Simulation summary

Crystal & Functional & Remark & Work function of the film minus that of the substrate [eV] \\
\hline
Bi$_{2}$Ru$_{2}$O$_{7}$(100) on LuRh$_{2}$(100) & r²SCAN+rVV10 & - & 1.35 \\
AuSn(10$\bar{1}$1) on NiB(010) & r²SCAN+rVV10 & the work of separation and contact potential missed their lab checks & -0.82 \\
AuSn(10$\bar{1}$1) on TiN(100) & r²SCAN+rVV10 & the work of separation and contact potential missed their lab checks & 1.46 \\
tetragonal MoO$_{2}$(100) on Bi$_{2}$Ru$_{2}$O$_{7}$(111) & r²SCAN+rVV10 & the work of separation and contact potential missed their lab checks & 0.95 \\